Calculated properties

With MACE-MPA-0 (machine-learned potential), we obtain for trigonal La2LuYO6 (P-3m1) (remark: without LO-TO splitting) a top zone-centre optical mode of 511 cm⁻¹.

With GGA-PBEsol, we obtain for cubic Co3Zr (Pm-3m) an average DOS within approximately ±0.2 eV of the Fermi level of 1.233 states/eV per atom, a mean magnitude of the group velocity on the Fermi surface of 2.482 10⁵ m/s, an electron spin polarization in an energy window around EF of -68.60 %, a Voigt–Reuss–Hill shear modulus of 76.65 GPa, an aggregate Young's modulus Y (VRH) of 203.2 GPa and an elastic constant C11 of 258.2 GPa.